Calculated properties

Crystal  Case  Functional  Remark  g(EF) for cation layer 7 [per eV per cation]  g(EF) for cation layer 8 [per eV per cation]
parallel-plate capacitor of wurtzite-type Al0.67Sc0.33N(0001) with both Pt(111) plates grounded  8 cation planes thick, ordered alloy with zigzag chains of the rarer cation, fcc Pt strained to fit the film, abrupt single-domain model, polarized from bottom to top, with one added N atom in the layer of cation plane 4 from the bottom, one per 55 Å², neutral cell, planes counted from the interface that the polarization points away from  r²SCAN+rVV10  not checked against measurements  0.011  0.017